Computed values

Y5As3 (space group P-31m), Pb substituting for As, 1 in 18
functional: r2SCAN
density of states within about 0.4 eV of the Fermi level: 0.669 states/eV per atom

HfZrAsP (space group P-3m1), neutral P-on-As antisite defect, 32-atom supercell
functional: r2SCAN
density of states within about 0.4 eV of the Fermi level: 0.271 states/eV per atom

LaNi6Si4 (space group P-6m2), neutral H interstitial, 33-atom supercell
functional: PBEsol
density of states within about 0.4 eV of the Fermi level: 0.548 states/eV per atom

CaLaPd5As2 (space group P4/mmm), neutral interstitial Pd, 36-atom supercell
functional: r2SCAN+SOC
density of states within about 0.4 eV of the Fermi level: 0.354 states/eV per atom